{"formula": "trifluoroacetylacetone (enol) adsorbed on hydroxylated monoclinic ZrO2(-111), with 4.5 bridging OH per nm²", "case": "non-dissociative adsorption, θ = 0.75 nm⁻²", "xc": "r2SCAN+rVV10", "remark": "at best metastable, as a reacted form is lower in r2SCAN+rVV10; a bond of the surface opens", "shortest bond from adsorbate O to surface Zr [Å]": 2.23, "shortest bond from adsorbate C to surface O [Å]": 1.41, "largest change in C-C bond length on adsorption [Å]": 0.135, "largest change in C-O bond length on adsorption [Å]": 0.119, "largest change in O-H bond length on adsorption [Å]": 0.025}
{"formula": "SiH2OCH3 adsorbed on Si-terminated ZrSi2(021) (axes c < a < b)", "xc": "rev-vdW-DF2", "shortest bond from adsorbate O to surface Zr [Å]": 2.35, "shortest bond from adsorbate Si to surface Si [Å]": 2.31, "shortest bond from adsorbate Si to surface Zr [Å]": 3.31, "C-H bond length within the adsorbate [Å]": 1.10, "C-O bond length within the adsorbate [Å]": 1.44, "O-Si bond length within the adsorbate [Å]": 1.71}